According to r2SCAN+U, rhombohedral BaMn(SeO4)2 (R-3) has an upper limit of the phonon spectrum of 909 cm-1, a highest LO phonon frequency at Γ of 904 cm-1, an average phonon frequency of 368 cm-1, a Debye temperature ΘD based on the mean phonon frequency ⟨ω⟩ of 706 K, a largest frequency gap in the phonon band structure of 366 cm-1 and an E_ZPE of 68.5 meV atom⁻¹.